Formula, Space group, Theory, Result
Sr2RhIrN2, Pmmm, r²SCAN, stiffness coefficient c44 35.1 GPa; stiffness coefficient c55 34.3 GPa; stiffness coefficient c66 27.1 GPa
Ba2AgSb, No. 38, r2SCAN+rVV10, interband imaginary permittivity ε″ at 3 eV 9.2; interband imaginary permittivity ε″ at 5 eV 6.1
CsSnF3, Pnma, HSE06, calculated band gap E_g 4.72 eV
HgZn3S4, No. 215, r²SCAN, ratio of bulk to shear moduli (K/G) 2.62; longitudinal sound velocity 4.61 km/s; transverse sound velocity 2.32 km/s; average sound velocity 2.60 km/s; θ_D 281 K; minimum lattice thermal conductivity 0.68 W m-1 K-1
Na4NpSb3Te8, R-3m, r2SCAN+rVV10, magnitude of m_s(Np) with SOC 3.68 Bohr magnetons
MgHfCu2, No. 123, r²SCAN, volume-normalized absorption cross section of a small nanosphere in water (400–700 nm) 24 μm²/μm³; volume-normalized absorption cross section of a small nanosphere in water (700–1350 nm) 5.5 μm²/μm³
HgGeF5, P-1, r2SCAN+rVV10, ΔH_f -2.30 eV/atom
PtAlO2, No. 194, r²SCAN, O quadrupolar coupling constant C_Q (absolute value) 4.26 MHz; position of the highest-frequency peak in the oxygen NQR spectrum 1.28 MHz